Formula & Space group & System & Theory & Remark & log₁₀ c$_{eq}$ (dissolved Br atoms per host atom, T = 100 °C) & log₁₀ c$_{eq}$ (dissolved Br atoms per host atom, T = 400 °C) & log₁₀ c$_{eq}$ (dissolved Br atoms per host atom, T = 800 °C) \\
\hline
Ni$_{2}$Si & Pnma, no. 62 & interstitial Br, Br takes a site of Si and pushes that atom out, under 1 bar each of HBr and H2, if no compound forms & r2SCAN meta-GGA & not checked against measurements; the whole cell distorts with the interstitial, so it may depend much on the cell's size; the small cell strains the interstitial, raising its energy & -114.9 & -66.0 & -43.2 \\
Ni & Fm-3m & interstitial Br, ferromagnetic, under 1 bar of Br2, if no compound forms & PBEsol on rescaled RPBE geometries & not checked against measurements; the small cell strains the interstitial, raising its energy & -87.1 & -50.1 & -32.9 \\